- MgPdAs in F-43m, compare: mixture: BEEF-vdW formation energy in BEEF-vdW -0.493 eV per atom, spread of the formation energy over BEEF-vdW's ensemble 0.126 eV per atom, spread of the energy above the mixture of its competing phases 33 meV per atom, share of the ensemble in which it lies below the mixture of its competing phases 10 %
- ZrRu₂Zn in #225, compare: elements: BEEF-vdW formation energy in BEEF-vdW -0.304 eV per atom, spread of the formation energy over BEEF-vdW's ensemble 0.077 eV per atom
- Y2RhH2 in I4/mmm, compare: mixture: BEEF-vdW formation energy in BEEF-vdW -0.706 eV per atom, spread of the formation energy over BEEF-vdW's ensemble 0.138 eV per atom, spread of the energy above the mixture of its competing phases 11 meV per atom, share of the ensemble in which it lies below the mixture of its competing phases 0.0 %
- Sc₂NS in #194, compare: mixture: BEEF-vdW formation energy in BEEF-vdW -1.865 eV per atom, spread of the formation energy over BEEF-vdW's ensemble 0.210 eV per atom, spread of the energy above the mixture of its competing phases 10 meV per atom, share of the ensemble in which it lies below the mixture of its competing phases 2 %